Calculations on Na2RbBiI6 (Fm-3m) with SevenNet-0 (machine-learned potential) yield a polycrystalline shear modulus in the Voigt-Reuss-Hill approximation of 6.99 GPa, a Young's modulus E in the Hill approximation of 18.87 GPa, an elastic stiffness constant C11 of 41.61 GPa, an elastic stiffness constant C12 of 10.61 GPa, an elastic stiffness constant C44 of 3.83 GPa and a νH of 0.350.